[HSE] InGaWO6 (100) surface (P-421m), t_film = 7.0 Å (remark: doubtful: the cells may differ in a second way, such as a distortion that only some of them made, so their differences needn't come from the stated change): calculated band gap = 4.06 eV